monoclinic NbW₃S₈ in #6, freestanding sheet, 1L / rVV10 / vacuum work function 5.87 eV